Calculated properties

scalar-relativistic r2SCAN run on an isolated pair of neutral In and Cs atoms, lowest electronic state found, positive if the Cs end is positive finished: dipole moment (2.4 Å apart) = 7.24 D, dipole moment (2.6 Å apart) = 7.53 D, dipole moment (2.8 Å apart) = 7.97 D, dipole moment (3 Å apart) = 8.54 D
r2SCAN + Boltzmann transport run on NiSi (space group Pmmn), a < b setting (remark: this method missed its lab check) finished: phonon-limited resistivity at 673 K (along a) = 28.3 μΩ cm, phonon-limited resistivity at 673 K (along b) = 27.0 μΩ cm, phonon-limited resistivity at 673 K (along c) = 17.2 μΩ cm, phonon-limited resistivity at 673 K (averaged over directions) = 23.0 μΩ cm
LDA run on monoclinic (P21/c) ZrO2 with B on 6.25% of the cation sites and compensating vacancies on 1.56% of the O sites, stress-free, one quasi-random Zr30B2O63 cell finished: mean static permittivity (at fixed strain) = 18.2, lowest principal static permittivity (at fixed strain) = 15.9, middle principal static permittivity (at fixed strain) = 18.8, highest principal static permittivity (at fixed strain) = 20.0
PBE0-D3(BJ)//ωB97M-V run on gas-phase reaction Ge(acac)2 + H2O → Ge(OH)(acac) + Hacac, acac: acetylacetonato (remark: not checked against measurements; the barrier from the reactants' complex may be much higher) finished: activation enthalpy at 298 K (one step, from separated reactants) = 23.0 kJ/mol
ωB97M-V//ωB97X-D3(BJ) run on the gas-phase ion-pair formation e⁻ + Zn(iPr) → Zn⁺ + iPr⁻ + e⁻ (remark: not checked against measurements) finished: thermochemical threshold energy at 0 K = 9.99 eV
optB88-vdW//rev-vdW-DF2 run on NO-covered Rh(111), slab cell with a surface area of 1.01 nm² finished: mean adsorption energy per adsorbate (negative if bound) (12.9 per nm²) = -2.17 eV, mean adsorption energy per adsorbate (negative if bound) (15.9 per nm²) = -1.80 eV
PBEsol on HSE06 geometries run on bixbyite In2O3, Li_In defect, charge -1, spin 1/2, on the In site with 6 O at a mean 2.19 Å, about C1 symmetry, nucleus: In with 6 O at 2.11 to 2.20 Å, 2.17 Å from the atom with the most spin (remark: this charge is never the stable one; the isotropic part lacks core polarization) finished: isotropic ¹¹⁵In hyperfine coupling a = -114 MHz, axial ¹¹⁵In hyperfine coupling b (A∥ = a + 2b) = -2.41 MHz
DD-r2SCAN run on GaAs, Li_Ga defect, ground-state configuration in each charge state finished: isotropic principal value of the elastic dipole (positive if it expands the crystal) (charge -2, Fermi level at the valence band top) = 0.1 eV
r2SCAN+rVV10 run on clean AlN(000-1)-(2×2) with Al adatoms, reaction Ga(C2H5)3(g) → Ga(C2H5)2* + C2H5* (dissociative adsorption; Ga(C2H5)2 goes to the N rest atom and C2H5 to the Al adatom) at an adatom and the nearest rest atom (bare Al and bare N), in-plane supercell area 1.00 nm² finished: Bader charge of the reacting N atom at the transition state = -2.29 e, Bader charge of the reacting Al atom at the transition state = 2.40 e, Bader charge of the reacting Ga atom at the transition state = 1.41 e, Bader charge of the reacting C atom at the transition state = -0.69 e
r2SCAN-D4//ωB97X-D3(BJ) run on the gas-phase dissociative ionization e⁻ + SnOCl2 → SnCl2 + O⁺ + 2 e⁻ (remark: not checked against measurements) finished: thermochemical threshold energy at 0 K = 16.13 eV
ωB97M-V/SMD//B3LYP-D4 run on aqueous cleavage of the Si-O bond of Si((CH2)3NH2)(OH)2-OSiH3 (a cluster model of a low-k film or a silane's monolayer) by water, extra explicit H2O: 3, medium: pure water, mechanism: associative (remark: this method missed its lab check) finished: electronic energy of the reactant complex relative to the separated reactants = -43.9 kJ/mol, electronic energy of the first transition state relative to the separated reactants (Si-O forms) = 2.9 kJ/mol, electronic energy of the first intermediate relative to the separated reactants (adduct) = 1.0 kJ/mol, electronic energy of the second transition state relative to the separated reactants (H transfer) = 2.6 kJ/mol, electronic energy of the second intermediate relative to the separated reactants (adduct) = -14.6 kJ/mol, electronic energy of the third transition state relative to the separated reactants (Si-O breaks) = -2.9 kJ/mol
HSE06-D3(BJ)//r2SCAN+rVV10 run on fluorinated wurtzite ZnO(0001), with 5.6 bridging F per nm², etch step *ZnF2 + *O + HF(g) + H2O(g) → *ZnF2-F + *O-H + H2O(g) (HF splitting its H-F bond over ZnF2 and O, with H2O as the proton's relay), 1.08 nm² slab cell (remark: not checked against measurements; other bonds change too; the polar slab has an unscreened field; the product isn't quite the equation's) finished: reaction energy (from the separated reactants to the separated products) = -0.74 eV, reaction energy (from the separated reactants to the adsorbed products, before desorption) = -1.79 eV, desorption energy of the gaseous product = 1.06 eV